Computed values

| Crystal | Space group | Case | Theory | Result |
|---|---|---|---|---|
| scandium gallium aluminum oxide (Sc2GaAlO6) | #8 | - | PBEsol | density 4.282 g/cm³; mean distance to the nearest neighbour 1.897 Å; lattice constant a 12.07 Å; lattice constant b 3.160 Å; lattice constant c 5.772 Å; β of the conventional cell 95.31 ° |
| Mn4InAlB4 | Cmmm | spins alternating (100) planes | PBEsol | density 7.013 g/cm³; mean distance to the nearest neighbour 2.021 Å |
| Ge6SSe2Te3 | C2/m | - | PBEsol | density 6.040 g/cm³; mean distance to the nearest neighbour 2.787 Å; lattice constant a 6.991 Å; lattice constant b 12.10 Å; lattice constant c 6.956 Å; β of the conventional cell 109.6 ° |
| Zn2TiSnO6 | R3 | - | PBEsol | density 6.002 g/cm³; mean distance to the nearest neighbour 1.961 Å; lattice constant a 5.199 Å; lattice constant c 13.95 Å; mean distance from the Zn site to its 6 nearest neighbours 2.141 Å |